First-principles data

Task: estimate the DFT (r2SCAN) result for Au3Sb4Tb3 (I-43d, #220).
Answer: Tb-projected ⟨ω_ph⟩ 91 1/cm, Au-projected ⟨ω_ph⟩ 88 1/cm and Sb-projected ⟨ω_ph⟩ 121 1/cm

Q: What does r2SCAN+rVV10 give for BaPdSe2 (Cmcm, #63)?
A: The mean vibrational frequency is 122 1/cm, the Debye temperature from the first moment of the phonon density of states is 234 K, the width of the widest forbidden frequency range between phonon bands is 0 1/cm, the phonon zero-point energy E_ZP is 22.7 meV/atom and the isochoric specific heat capacity (298 K) is 0.240 J/(g K).